Simulation summary

We ran r2SCAN+rVV10 on the reaction HfCp2Me2 → Hf(C5H5)2Me* + Me* (with one of the surface's OH pulled off it and onto the Hf in the product's settled form, so that the unit has no bond to the surface; HfCp2Me2 = bis(cyclopentadienyl)dimethylhafnium) on Cu2O(100) with 5.6 bridging OH per nm² (a model of copper's native oxide) (1.43 nm² cell) and found that its Hf-O distance at the transition state (a bond that the reaction forms) is 2.24 Å, its C-Cu distance at the transition state (a bond that the reaction forms) is 2.05 Å, its Hf-C distance at the transition state (a bond that the reaction breaks) is 2.52 Å and its lower bound on the transition state's imaginary frequency is 108 cm-1.
When gaseous LaCl3(OH2) is calculated with PBE0-D3(BJ), the shortest La-Cl distance (centre to ligand) is 2.590 Å, the longest La-Cl distance (centre to ligand) is 2.610 Å, the La-O distance (centre to ligand) is 2.537 Å, the intrinsic atomic orbital charge on the central La is 1.17 e and the Bader charge on the central La is 2.13 e.